Calculated properties

Crystal & Space group & System & Method & Remark & Isotropic ²⁷Al hyperfine coupling a [MHz] & Axial ²⁷Al hyperfine coupling b (A∥ = a + 2b) [MHz] \\
\hline
alpha-Al$_2$O$_3$ & R$\bar{3}$c, #167 & complex formed by a carbon-on-aluminum substitution and a hafnium-on-aluminum substitution, charge +1, spin 1/2, about C3 symmetry, nucleus: Al with 6 O at 1.82 to 2.14 Å, 3.19 Å from the atom with the most spin, mean of 3 alike & DD-PBE0 on HSE06 geometries & this charge is never the stable one; the isotropic part lacks core polarization & 11.2 & 1.33 \\
wurtzite AlN & P63mc & Hf on Al's site next to Y on Al's site, charge 0, spin 1/2, about C1 symmetry, nucleus: Al with 4 N at 1.86 to 1.90 Å, 3.14 Å from the atom with the most spin & PBEsol on HSE06 geometries & the isotropic part lacks core polarization & 18.4 & 0.73 \\